DFT results

Al/Au(111) (single adatom, 1.5% biaxial compression) | r2SCAN+rVV10 | distance to the nearest Au atom (at the easiest hop's saddle) 2.43 Å | height above the clean surface's outermost atom (at the easiest hop's saddle) 1.78 Å | Bader charge (at the easiest hop's saddle) 1.24 e | magnitude of its Hirshfeld spin moment (at the easiest hop's saddle) 0.00 μB